DFT results

Q: What does r2SCAN with HSE06 band edges give for S on Zn's site in Cd4ZnS5 [R3m]?
A: The (+1/+2) charge transition level above the VBM is 0.04 eV, the (+1/+2) charge transition level below the CBM is 2.15 eV, the (0/+1) charge transition level above the VBM is 0.65 eV, the (0/+1) charge transition level below the CBM is 1.55 eV, the (−1/0) charge transition level above the VBM is 1.81 eV and the (−1/0) charge transition level below the CBM is 0.39 eV.